DFT results

Formula  Space group  Method  Remark  Minimum optical phonon frequency ω_min at the Γ point (imaginary modes negative) [cm-1]
As2LaPd2Sr  P-3m1  SevenNet-0 (machine-learned potential)  -  56.79
In5Nb2  P4/mbm  PBEsol  -  55.60
TiPdIn  P-62m  r2SCAN  doubtful  75.91
AsB3PSb  Cm  MACE-MPA-0 (machine-learned potential)  -  120.6
MgSb2Sn  I-42d  MACE-MPA-0 (machine-learned potential)  -  36.80
FeCo5Al4  P4/mmm  r2SCAN  -  106.1
Pd3Se  Cmcm  PET-OMat-S (machine-learned potential)  -  61.48
Se2TeZn3  Cc  PET-OMAD-S (machine-learned potential)  -  45.90